Calculated properties

## Mo(110) with Ta on 1/4 of the lattice sites of the first layer
r2SCAN+rVV10 results
remark: the added element's arrangement is assumed
d-band centre of top-layer Mo with respect to E$_{F}$: -0.10 eV
d-band centre of top-layer Ta with respect to E$_{F}$: 0.83 eV